{"formula": "C substituting for Si at the metastable form of the coincidence interface of Si-terminated NiSi2(111) with N-terminated TiN(111)", "case": "most stable site, one solute atom per 0.88 nm², matched at 7:12 surface cells, rotated by 10.9°, TiN strained by -2.8% and -2.8%", "xc": "DFT-r2SCAN", "remark": "an idealized interface, with no sites tried inside the TiN; the clean interface may be only metastable", "smallest C-N spacing around the C solute [Å]": 1.25, "Bader charge of the C solute [e]": 0.47, "site volume of the C solute from Voronoi tessellation [Å^3]": 9.9}